First-principles data

HSE06 predicts that F in an interstitial position adjacent to H in an interstitial position in quartz (SiO2) (space group P3221, #154) (charge -1, spin 1/2, about C1 symmetry, nucleus: F with 1 Si at 1.70 Å, part of the defect, 2.55 Å from the atom with the most spin) (remark: this charge is never the stable one; in a test radical the isotropic part was over 25% off the all-electron value) has a ¹⁹F principal hyperfine coupling constant (smallest in magnitude) of -10.9 MHz, a principal fluorine-19 hyperfine coupling of intermediate magnitude of -11.6 MHz, a largest-magnitude principal value of the ¹⁹F hyperfine tensor of 53.0 MHz and a core contribution to the ¹⁹F Fermi-contact hyperfine coupling of -12.2 MHz.